First-principles data

[ωB97M-V/SMD//B3LYP-D4] oxidation of edge-site Si(OH)-H at its Si-H bond on a Si₁₀ cage cluster capped with H (a model of the silicon (100) surface) by H2O2 in the presence of HF in water, 3 further explicit waters, etchant at 1 mol/L, its parts already together, multistep oxidation (remark: this method missed its lab check): electronic energy change on forming the reactant complex from the isolated reactants = -36.9 kJ mol⁻¹, E_elec rel. to isolated reactants (TS1, Si-O formation, 2 × H transfer) = 15.9 kJ mol⁻¹, electronic energy of the intermediate adduct with respect to the isolated reactants = 15.2 kJ mol⁻¹, electronic energy of the second transition state relative to the separated reactants (H-O forms, Si-H breaks, O-O breaks and 2 H transfers) = 58.7 kJ/mol, electronic energy change from the isolated reactants to the product complex = -477.5 kJ mol⁻¹
[r²SCAN+rVV10] monoclinic HfO2(-111) hydroxylated to 2.3 terminal OH/nm² and 2.3 bridging OH/nm², reaction O-Mg(C5H5)* + H2O → O-Mg(OH)* + CpH (co-reactant's ligand exchange; following O-H* + MgCp2 → O-Mg(C5H5)* + CpH; the grafted Mg is bonded to two O and one OH of the surface), 1.31 nm² cell: outward dipole moment change Δμ per cell after the reaction step, relative to the surface before it, excluding any gas-phase product = 0.26 e Å
[TASK on r²SCAN geometries] InAs (F-43m) with Mn replacing 3.12% of the In atoms (5.6×10²⁰ cm⁻³), periodic array of neutral dopants, at the undoped r2SCAN+rVV10 lattice, no spin-orbit coupling (remark: not checked against measurements): net magnetic moment per dopant = 4.12 μ_B, local spin moment m_Mn = 4.36 μ_B, magnetic moment on the ligands of Mn = -0.25 μ_B
[ωB97M-V/SMD//B3LYP-D4] the second transition state in the aqueous cleavage of the Si-C bond of Si(OSiH3)(OH)2-CH3 (a cluster model of a low-k organosilicate) by water (helped by ethylenediamine), 3 further explicit waters, etchant at 1 mol/L, associative path; at this point: Si-C breaks and H transfer: Si-C Wiberg bond order (bond to the leaving group) = 0.23, IAO atomic charge at the Si centre = 1.86 e, IAO charge q(C) of the leaving atom = -1.01 e
[PBEsol on r²SCAN+rVV10 geometries] a free-standing (-111) film of 6 cation layers cut from monoclinic (P21/c) Hf0.5Zr0.5O2, Hf and Zr in alternate planes, with 2 H2O taken up on each face, doped with 1 Si for Hf per 44 Å² cell, dopants in the middle layers (remark: not checked against measurements; sensitive to the arrangement of H; its sign can depend on which middle layer the dopants took): change in vacuum level difference upon doping (initially higher-E_vac face minus initially lower-E_vac face) = -0.43 eV
[ωB97M-V/SMD//B3LYP-D4] TS3 of the acid hydrolysis of the Si-N bond in Si(OH)3-NHSi(NH2)3 (a silicon nitride cluster model) with H3O⁺ in water, 3 further explicit waters, etchant at 1 mol/L, associative path; at this point: Si-N breaks: Si-N Wiberg bond order (bond to the leaving group) = 0.21, IAO atomic charge at the Si centre = 1.89 e, IAO charge q(N) of the leaving atom = -0.98 e
[rev-vdW-DF2] Ta impurity at the coincidence-matched Rh(111)/bilayer-graphene heterointerface, one solute atom per 0.81 nm², matched at 13:16 surface cells, rotated by 13.9°, graphene strained by -1.6% and -1.6% (remark: the same calculation in r2SCAN missed its lab check; an idealized interface, with no sites tried inside the graphene): Rice–Wang ΔW_sep per solute atom (solute on the graphene fracture surface, < 0 if embrittling) = 9.23 eV
[RPBE//r²SCAN+rVV10] β-Ga2O3(010) hydroxylated to 5.8 terminal OH and 5.8 bridging OH per nm², etch step *Ga + *OH + HF(g) + HF(g) → *Ga-F + HF(g) + H2O(g) (HF turning OH into H2O, with a second HF as the proton's relay), 1.37 nm² cell (remark: not checked against measurements; a better way to the gas may need less): energy to remove the two co-adsorbed product molecules to the gas phase = 1.11 eV
[harmonic transition-state theory on rev-vdW-DF2] dissociation of adsorbed H2O into OH* and H* on Rh(111) bearing 1.3 hexafluoroacetylacetonate per nm², 1.57 nm² cell, hfac: hexafluoroacetylacetonate (remark: this method missed its lab check on clean surfaces' barriers): log10 k_fwd (s⁻¹) at 200 °C = 1.7, log10 k_fwd (s⁻¹) at 300 °C = 3.8, log10 k_fwd (s⁻¹) at 400 °C = 5.2, log10 of the backward rate constant in site⁻¹ s⁻¹ at 300 °C and unit coverages = 6.2
[r²SCAN+rVV10 with HSE06 band edges] α-GeSe (Pnma), interstitial Ag, with chemical potentials relative to the elements of 0 eV for Ag (remark: a lower state may be missing; the defect may not keep this charge in a larger cell; not checked against measurements): charge-state +3 formation energy (E_F at the VB maximum) = 1.06 eV
[r²SCAN+rVV10//rev-vdW-DF2] reaction SiHCl3* → SiHCl2* + Cl* on Si-terminated IrSi(011) (axes b < a < c) precovered with 2.5 CH2CHCH2 per nm², 1.57 nm² cell (remark: not checked against measurements): energy of reaction with all species adsorbed separately = -1.05 eV
[PW6B95-D3(BJ)//ωB97X-D3(BJ)] gas-phase abstraction Sc(Me-amd)Cp2 + OH → Sc(CH3NC(CH3)NCH2)Cp2 + H2O, Me-amd: N,N'-dimethylacetamidinate (remark: the same calculation in ωB97M-V missed its lab check on transition metals' reaction enthalpies): 298 K reaction enthalpy = -139.6 kJ mol⁻¹